Crystal	Symmetry	Functional	Result
MnCuAu2	Fm-3m	DFT (r2SCAN)	Bader volume averaged over Mn sites 10.6 Å³; Bader volume averaged over Cu sites 11.6 Å³; Bader volume averaged over Au sites 19.9 Å³
Ca2Au3As	Fmmm	DFT (r2SCAN)	Bader volume averaged over Ca sites 13.8 Å³; Bader volume averaged over Au sites 27.4 Å³; Bader volume averaged over As sites 25.6 Å³
SnCl2·2H2O	P2_1/c	r2SCAN+rVV10	Bader volume averaged over Sn sites 25.7 Å³; Bader volume averaged over O sites 16.6 Å³; Bader volume averaged over H sites 1.8 Å³; Bader volume averaged over Cl sites 30.9 Å³
Fe5Co6Si	Immm	DFT (r2SCAN)	Bader volume averaged over Fe sites 10.6 Å³; Bader volume averaged over Co sites 11.7 Å³; Bader volume averaged over Si sites 12.5 Å³
KNF6	R-3m	DFT (r2SCAN)	Bader volume averaged over K sites 19.6 Å³; Bader volume averaged over N sites 3.7 Å³; Bader volume averaged over F sites 13.1 Å³
CuVP2S6	P1	r2SCAN+rVV10	Bader volume averaged over Cu sites 14.8 Å³; Bader volume averaged over V sites 10.3 Å³; Bader volume averaged over P sites 11.1 Å³; Bader volume averaged over S sites 25.3 Å³
ZrCuAgIn	F-43m	DFT (r2SCAN)	Bader volume averaged over Zr sites 15.0 Å³; Bader volume averaged over Cu sites 16.8 Å³; Bader volume averaged over Ag sites 20.1 Å³; Bader volume averaged over In sites 19.6 Å³
CrZn3	I4/mmm	DFT (r2SCAN)	Bader volume averaged over Cr sites 12.8 Å³; Bader volume averaged over Zn sites 14.7 Å³
Hf2FeAl3	R-3m	DFT (r2SCAN)	Bader volume averaged over Hf sites 16.5 Å³; Bader volume averaged over Fe sites 20.3 Å³; Bader volume averaged over Al sites 15.2 Å³
Y4ScSe5	I4/m	DFT (r2SCAN)	Bader volume averaged over Y sites 16.0 Å³; Bader volume averaged over Sc sites 12.4 Å³; Bader volume averaged over Se sites 31.2 Å³
Eu5Cr2O12	C2/m	DFT (r2SCAN)	Bader volume averaged over Eu sites 15.2 Å³; Bader volume averaged over Cr sites 6.6 Å³; Bader volume averaged over O sites 13.7 Å³
Tl2PaF7	C2/c	DFT (r2SCAN)	Bader volume averaged over Tl sites 28.3 Å³; Bader volume averaged over Pa sites 13.8 Å³; Bader volume averaged over F sites 13.7 Å³
La3CuGeSe7	P63	r2SCAN+rVV10	Bader volume averaged over La sites 21.6 Å³; Bader volume averaged over Cu sites 14.7 Å³; Bader volume averaged over Ge sites 14.6 Å³; Bader volume averaged over Se sites 30.3 Å³
Ti6NS2	C2/m	DFT (r2SCAN)	Bader volume averaged over Ti sites 12.2 Å³; Bader volume averaged over N sites 11.5 Å³; Bader volume averaged over S sites 18.8 Å³
Li4Ba3Sn8	C2/m	DFT (r2SCAN)	Bader volume averaged over Li sites 4.0 Å³; Bader volume averaged over Ba sites 29.9 Å³; Bader volume averaged over Sn sites 40.3 Å³
ZrGeAs	P4/nmm	DFT (r2SCAN)	Bader volume averaged over Zr sites 13.9 Å³; Bader volume averaged over Ge sites 19.4 Å³; Bader volume averaged over As sites 23.5 Å³
LuSeAt	Pmmn	r2SCAN+rVV10	Bader volume averaged over Lu sites 14.9 Å³; Bader volume averaged over Se sites 35.7 Å³; Bader volume averaged over At sites 54.1 Å³
BaCaCuGe2Si	Fmmm	DFT (r2SCAN)	Bader volume averaged over Ba sites 26.2 Å³; Bader volume averaged over Ca sites 15.6 Å³; Bader volume averaged over Cu sites 20.7 Å³; Bader volume averaged over Ge sites 27.2 Å³; Bader volume averaged over Si sites 25.8 Å³
BaPt4Sn2	I4/mcm	DFT (r2SCAN)	Bader volume averaged over Ba sites 25.1 Å³; Bader volume averaged over Pt sites 21.4 Å³; Bader volume averaged over Sn sites 18.6 Å³
KNa5Te3	Cmcm	r2SCAN+rVV10	Bader volume averaged over K sites 24.7 Å³; Bader volume averaged over Na sites 10.9 Å³; Bader volume averaged over Te sites 68.2 Å³
BaNbSbO6	P-31c	DFT (r2SCAN)	Bader volume averaged over Ba sites 26.0 Å³; Bader volume averaged over Nb sites 9.1 Å³; Bader volume averaged over Sb sites 9.1 Å³; Bader volume averaged over O sites 16.3 Å³
Sr2Pt5Ge3	Ibam	DFT (r2SCAN)	Bader volume averaged over Sr sites 17.5 Å³; Bader volume averaged over Pt sites 23.5 Å³; Bader volume averaged over Ge sites 15.6 Å³
CaFeB4	Cmmm	DFT (r2SCAN)	Bader volume averaged over Ca sites 10.5 Å³; Bader volume averaged over Fe sites 9.8 Å³; Bader volume averaged over B sites 9.0 Å³
LaBePuN3	P-1	DFT (r2SCAN)	Bader volume averaged over La sites 19.8 Å³; Bader volume averaged over Be sites 1.6 Å³; Bader volume averaged over Pu sites 17.5 Å³; Bader volume averaged over N sites 16.2 Å³